Within r²SCAN, SrMgSn2 (Pnma, no. 62) is found to have a Vzz(Sr) of 2.19 ×10²¹ V/m², a (Vxx − Vyy)/Vzz at the Sr site of 0.25, an abs(CQ) for Sr of 16.2 MHz, a highest-frequency Sr NQR line of 2.68 MHz, a Vzz(Mg) of 0.63 ×10²¹ V/m² and a (Vxx − Vyy)/Vzz at the Mg site of 0.38. Within r2SCAN+rVV10, Fr3InP2 (Ibam, no. 72) is found to have a Vzz(In) of -2.76 ×10²¹ V/m², a (Vxx − Vyy)/Vzz at the In site of 0.37, an abs(CQ) for In of 51.5 MHz, a highest-frequency In NQR line of 8.49 MHz, a Vzz(P) of -6.51 ×10²¹ V/m² and a (Vxx − Vyy)/Vzz at the P site of 0.31.